Simulation summary

formula; symmetry; expt.; functional; result
Cr₃O₆Sb; R3̄; -; r2SCAN+U+rVV10; mass per unit volume 5.14 g/cm³
Ir₃TiW₄; P6̄m2; -; DFT (r2SCAN); "mass per unit volume 18.64 g/cm³; cohesive energy Ec 7.34 eV atom⁻¹; total DOS at the Fermi energy 0.672 per eV per atom"
TiPd2Cu; P4/mmm; -; DFT (LDA); "mass per unit volume 10.00 g/cm³; formation energy with respect to competing phases 141 meV/atom; total DOS at the Fermi energy 1.48 per eV per atom"
BeCo₂Ti; R3̄m; -; DFT (r2SCAN); "mass per unit volume 6.36 g/cm³; formation energy with respect to competing phases 130 meV/atom; cohesive energy Ec 4.70 eV atom⁻¹; total DOS at the Fermi energy 0.83 per eV per atom"
rock-salt thorium(IV) carbide; Fm3̄m; density 10.6 g/cm³ (cubic, 298 K); DFT-PBEsol; "mass per unit volume 10.92 g/cm³; formation energy with respect to competing phases 29 meV/atom; total DOS at the Fermi energy 0.55 per eV per atom"
AlGe2N3; Pca21; -; DFT (r2SCAN); "mass per unit volume 4.69 g/cm³; formation energy with respect to competing phases 78 meV/atom; cohesive energy Ec 4.85 eV atom⁻¹"
AlNTi; P3m1; -; DFT (r2SCAN); "mass per unit volume 3.89 g/cm³; formation energy with respect to competing phases 155 meV/atom; cohesive energy Ec 5.61 eV atom⁻¹; total DOS at the Fermi energy 0.40 per eV per atom"
FeScGeSe5; Cm; -; r2SCAN+rVV10; "mass per unit volume 4.73 g/cm³; formation energy with respect to competing phases 65 meV/atom; cohesive energy Ec 4.12 eV atom⁻¹"